Simulation summary

Compound	Space group	System	Functional	Remark	Result
GaRu$_{4}$Zr$_{3}$	R-3m, #166	indium dopant on a gallium site, 1 in 4	r2SCAN+SOC	-	density of states within about 0.4 eV of the Fermi energy 0.387 states/eV per atom
As$_{3}$Ga$_{2}$In	Pmm2, #25	neutral gallium-site vacancy (site 3 of 3), 24-atom cell	r²SCAN	-	mean outward NN displacement Δr around the defect -0.198 Å; largest displacement magnitude among host-lattice atoms 0.265 Å
Heusler AlCo$_{2}$Ta	-	manganese dopant on an aluminum site, 1 in 8	PBEsol+DMFT	-	largest persistent d-electron local moment in the paramagnet 3.571 Bohr magnetons; maximum instantaneous local moment of a d shell 3.726 Bohr magnetons
CoNi3Pt4	P1	-	SevenNet-l3i5 (machine-learned potential)	-	Voigt–Reuss–Hill shear modulus 69.27 GPa; Young's modulus E in the Hill approximation 188.6 GPa; highest Γ-point phonon frequency of the simulation cell 255.2 cm-1; Poisson's ratio from the Hill-averaged bulk and shear moduli 0.361; longitudinal wave velocity of the polycrystalline aggregate 4.502 km s⁻¹; polycrystalline transverse sound velocity 2.099 km s⁻¹
ordered Zr$_{0.5}$Ti$_{0.5}$Se$_{0.5}$Te$_{1.5}$	Pm, #6	iron dopant on a titanium site, 25% Fe	MS1	-	density of states within about 0.4 eV of the Fermi energy 0.359 states/eV per atom; spin polarization P close to the Fermi level 11.98 %; total magnetization of the cell 2.583 Bohr magnetons; largest on-site spin moment 2.716 Bohr magnetons
ordered ZnSe$_{0.125}$Te$_{0.875}$	P3m1, #156	neutral tellurium-site vacancy (site 1 of 7), 48-atom cell, from the pure elements	N12	doubtful: it includes the strain energy of another functional's geometry	formation energy E$_{f}$ 3.30 eV
LaPdSi	P6$_{3}$/mmc, #194	(11-20) surface, 8.4 Å film	LDA	-	vacuum work function 3.99 eV
Ti2Ag	I4/mmm	Pd substituting for Ag, 1 in 9	r²SCAN	-	density of states within about 0.4 eV of the Fermi energy 0.682 states/eV per atom
tantalum monophosphide	I4$_{1}$md, #109	-	PBEsol	-	volume per atom 15.5 Å3/atom
AgScSr$_{2}$Te$_{4}$	P2/m, #10	-	HSE06	-	density ρ 5.491 g/cm3; mean NN distance 3.066 Å; lattice constant a 7.692 Å; b-axis lattice constant 4.468 Å; length of lattice vector c 7.836 Å; β (conventional cell) 109.7 degrees
Al$_{3}$Cr	-	(0001)-oriented film, about 9 Å thick, with Ga for the outermost Al	MS0	doubtful	vacuum work function 4.33 eV
TiCrAl6	P4/mmm	neutral Cr vacancy, 32-atom cell	BLYP	-	density of states within about 0.4 eV of the Fermi energy 0.434 states/eV per atom; spin polarization P close to the Fermi level 0.55 %; total magnetization of the cell 3.633 Bohr magnetons; largest on-site spin moment 1.982 Bohr magnetons
Cu$_{4}$IrNi	P4/mmm, #123	(101) surface, 10.1 Å film	HSE06	-	calculated band gap 0.00 eV
MoNb$_{6}$Ru	I4/mmm, #139	(100) surface, 9.1 Å film	PBEsol	-	density of states within about 0.2 eV of the Fermi energy 0.894 states/eV per atom
ordered Hf$_{1.5}$Zr$_{0.5}$BiAs	P3m1, #156	(11-20) surface, 3.9 Å film	PBEsol	-	calculated band gap 0.00 eV
MgVO3	Cmcm	-	LDA	doubtful	calculated largest energy gap near the Fermi level 2.435 eV
Ba$_{2}$O$_{6}$RuTi	I4/mmm, #139	lanthanum dopant on a barium site, 1 in 6	PBEsol	-	substitution energy E$_{sub}$ -1.64 eV
IrNb	Pmma, #51	zinc dopant on an iridium site (site 1 of 2), 1 in 12	PBEsol	-	substitution energy E$_{sub}$ 1.01 eV
As$_{2}$BaLi$_{4}$	R-3m, #166	-	SevenNet-l3i5 (machine-learned potential)	-	bulk elastic modulus 27 GPa
TiZn$_{6}$	R-3m, #166	(0001) surface, 13.8 Å film	BEEF-vdW	-	vacuum work function 4.15 eV
C$_{5}$Si$_{4}$W	R3m, #160	phosphorus dopant on a silicon site (site 4 of 4), 1 in 16	r²SCAN	doubtful: the cells may differ in a second way, such as a distortion that only some of them made, so their differences needn't come from the stated change	substitution energy E$_{sub}$ 0.65 eV
C$_{4}$CrTa$_{2}$Zr	C2/m, #12	-	r²SCAN	-	volume per atom 11.2 Å3/atom
In$_{5}$NiPd$_{6}$	Immm, #71	(001) surface, 6.5 Å film	r²SCAN	-	surface energy per unit area 0.85 J m⁻²
ordered Hf$_{0.25}$Zr$_{0.5}$Ti$_{0.25}$S$_{2}$	Pm, #6	atomically thin sheet, 1 layer	HSE06+D3	-	mean NN distance 2.492 Å; thickness t measured between outermost atomic centres 2.962 Å; lattice constant a 3.592 Å; b-axis lattice constant 12.43 Å